First-principles data

Cu substituting for Al (Cu_Al) in NiAs-type AlAs (with 8.33% copper) was studied in LDA, where its electronic density of states near the Fermi level (within about 0.4 eV) equals 0.341 states/eV per atom.

Hf substituting for Sr (Hf_Sr) (7-fold site) in SrCu (#62) (on 1 of 16 sublattice sites) was studied in HSE06, where its electronic density of states near the Fermi level (within about 0.4 eV) equals 0.524 states/eV per atom.

A neutral vacancy on the Ge sublattice (V_Ge) (site 9 of 14) in SnGe7 (#6) (Ge-rich environment, 32 atoms per supercell) was studied in PBEsol (remark: doubtful: a label or description may not fit the structure that was computed), where its formation energy equals 1.37 eV.

Within PBEsol, Sc5Co4Ga (#123) is found to have a net magnetic moment μ of 0.09 μB per atom.

Within HSE06, Cd2Zn2Se3Te (#8) is found to have a calculated largest gap near E_F of 1.588 eV and a calculated energy separation between the highest filled and lowest empty states of 1.588 eV.

a (11-20)-oriented Cd4S3Te surface (#160) (slab thickness = 4.2 Å) was studied in BLYP+D3, where its EA equals 3.08 eV.

Within r²SCAN, In substituting for Be (In_Be) in Be2Zn2STe3 (#115) (on 1 of 8 sublattice sites) (remark: doubtful) is found to have a net spin magnetisation per cell of 0.112 μB and a max. atomic spin moment m_s of 0.030 μB.

Within rVV10, neutral antisite Ti on the Hf sublattice (Ti_Hf) (next to 3 S and 3 Se) in Hf2Ti2SSe7 (#156) (pure-element reservoirs, 36-atom supercell) is found to have a formation energy of 0.72 eV.

Within r2SCAN+SOC, the (101) surface of Rb2TeAt6 (I4/m) (13.5 Å film) (remark: doubtful: it includes the strain energy of another functional's geometry) is found to have a surface energy of 0.07 J/m2.

PtTe2 (#12) was studied in r2SCAN+D3(BJ), where its electronic density of states near the Fermi level (within about 0.4 eV) equals 0.288 states/eV per atom.

Within mBEEF, Cd substituting for Al (Cd_Al) (14-fold site) in LaCu4Al8 (#12) (on 1 of 16 sublattice sites) is found to have an electronic density of states near the Fermi level (within about 0.4 eV) of 0.263 states/eV per atom.

a (001)-oriented Ba2GeO4 surface (#139) (slab thickness = 6.5 Å) was studied in HSEsol (remark: doubtful: it includes the strain energy of another functional's geometry), where its surface energy equals 0.37 J/m2.